DFT results

At the rev-vdW-DF2 level, CHOH adsorbed on Rh(111) precovered with 9.9 F per nm² (1.01 nm² cell) shows a net atoms-in-molecules (AIM) charge of the adsorbate of 0.32 e, an adsorption-induced work function change of -0.36 eV and a maximum harmonic vibrational wavenumber of the adsorbate of 2805 cm-1.
According to rev-vdW-DF2, Zn(C2H5)2 adsorbed on Ru(0001) with an Zn precoverage of 15.7 nm⁻² (surface cell area 1.02 nm²) has a net atoms-in-molecules (AIM) charge of the adsorbate of -0.14 e, an adsorption-induced work function change of -0.17 eV and a maximum harmonic vibrational wavenumber of the adsorbate of 2981 cm-1.
At the rev-vdW-DF2 level, H2O on N(CH3)2/Mo(321) at a precoverage of 3.6 N(CH3)2/nm² (surface cell area 1.11 nm²) shows a net atoms-in-molecules (AIM) charge of the adsorbate of -0.10 e, an adsorption-induced work function change of 0.02 eV and a maximum harmonic vibrational wavenumber of the adsorbate of 3425 cm-1.